Au/Pd(100) (ε = −2%, T = 305 K, F = 0.1 ML/s) / PBE hop and exchange barriers with kinetic Monte Carlo / fraction of atoms exchanged into the seed layer: 0.0 %
Pd-on-Pd(100) growth (strain −2%, substrate temperature 530 K, deposition rate 0.5 ML/s) / PBE hop and exchange barriers with kinetic Monte Carlo / fraction of atoms exchanged into the seed layer: 0.0 %
Rh on Rh(100), at 750 K and 25 ML/s / PBE hop and exchange barriers with kinetic Monte Carlo / fraction of atoms exchanged into the seed layer: 0.0 %